Formula, Space group, Case, Functional, Volumetric change [%]
ordered Ge0.75Si0.25, P-4m2, P = 4 GPa, r2SCAN, -4.584